Computed values

r2SCAN meta-GGA predicts that cubic Al₇Cu₂₄Pb (space group Fm3̄m) has a bulk modulus of 144 GPa.